Calculated properties

monoclinic hafnium(IV) oxide, F<sub>O</sub>-Lu<sub>Hf</sub> pair, charge +1, spin 1/2, on the O site with 3 Hf at a mean 2.08 Å, about C1 symmetry, nucleus: Lu with 6 O at 2.14 to 2.38 Å and 1 F at 2.22 Å, part of the defect, 2.38 Å from the atom with the most spin
functional: HSE06
Voronoi spin population of the atom: 0.003 electrons
s-orbital spin population in the atom's PAW sphere: -0.001 electrons
atomic p spin population ρ<sub>p</sub> (PAW sphere): 0.001 electrons
atomic d spin population ρ<sub>d</sub> (PAW sphere): -0.001 electrons
atomic f spin population ρ<sub>f</sub> (PAW sphere): 0.004 electrons